First-principles data

When an ordered monolayer of the amine C6H7N (R-NH2 → RNH2*, R = phenyl) on bare CoSi2(111), ending in a Si-Co-Si trilayer (2-molecule cell, 3.28 molecules/nm²) is calculated with r2SCAN+rVV10 on rev-vdW-DF2 geometries (remark: not checked against measurements; not every molecule is bonded to the surface), the monolayer formation energy per molecule from the uncoated substrate and the vapor (negative values favorable) is -1.08 eV.
When an ordered monolayer of the phosphonic acid C7H9O3P (R-PO(OH)2 → RPO3H* + ½ H2, R = benzyl) on bare Ag(111) (3.47 molecules per nm², 1 per cell) is calculated with optB88-vdW on rev-vdW-DF2 geometries (remark: not checked against measurements), the monolayer formation energy per molecule from the uncoated substrate and the vapor (negative values favorable) is -1.78 eV.
We ran rev-vdW-DF2 on an ordered monolayer of the thiol C11H24OS (R-SH → RS* + ½ H2, R = 11-hydroxyundecyl) on clean gold (111) surface (2-molecule cell, 3.92 molecules/nm²) (remark: not checked against measurements; without the metal adatoms that real thiolates bind; without the herringbone reconstruction) and found that its monolayer formation energy per molecule from the uncoated substrate and the vapor (negative values favorable) is -1.47 eV and its energy change per unit area on reaction of the gas with the uncoated surface (negative if energy is released) is -5.8 eV/nm².
We ran BEEF-vdW on rev-vdW-DF2 geometries on an ordered monolayer of the alkene C6H12 (C-H* + R-CH=CH2 → C-CH2CH2R*, R = butyl) on H-terminated diamond(111), with one H on each top C atom (1-molecule cell, 3.65 molecules/nm²) (remark: not checked against measurements) and found that its monolayer formation energy per molecule from the uncoated substrate and the vapor (negative values favorable) is -0.18 eV.
We ran r2SCAN+rVV10 on rev-vdW-DF2 geometries on an ordered monolayer of the carboxylic acid C11H5F17O2 (R-COOH → RCOO* + ½ H2, R = 1H,1H,2H,2H-perfluorodecyl) on bare WC(0001), ending in W (1-molecule cell, 2.73 molecules/nm²) (remark: not checked against measurements; a carboxylate has bent over, and binds through its carbon too) and found that its monolayer formation energy per molecule from the uncoated substrate and the vapor (negative values favorable) is -2.71 eV.
We ran BEEF-vdW on rev-vdW-DF2 geometries on an ordered monolayer of the carboxylic acid C8H8O2 (R-COOH → RCOO* + H*, R = benzyl, H* on a surface anion) on bare (0001)-oriented α-Al₂O₃ substrate (1-molecule cell, 2.56 molecules/nm²) (remark: not checked against measurements) and found that its monolayer formation energy per molecule from the uncoated substrate and the vapor (negative values favorable) is -2.32 eV.
We ran rev-vdW-DF2 on an ordered monolayer of the aminosilane C10H12F5NSi (O-H* + R-SiMe2(NMe2) → O-SiMe2R* + HNMe2, R = pentafluorophenyl) on 4H-SiC(0001) slab whose top Si atoms each carry one OH (1-molecule cell, 2.44 molecules/nm²) (remark: not checked against measurements; on the hexagonally stacked one of this polytype's two terraces) and found that its monolayer formation energy per molecule from the uncoated substrate and the vapor (negative values favorable) is 0.27 eV and its energy change per unit area on reaction of the gas with the uncoated surface (negative if energy is released) is 0.7 eV/nm².
We ran BEEF-vdW on rev-vdW-DF2 geometries on an ordered monolayer of the thiol C12H10S (R-SH → RS* + ½ H2, R = biphenyl-4-yl) on clean NiAl(110) surface (2-molecule cell, 3.46 molecules/nm²) (remark: not checked against measurements) and found that its monolayer formation energy per molecule from the uncoated substrate and the vapor (negative values favorable) is -1.21 eV and its surface work function prior to functionalisation is 4.91 eV.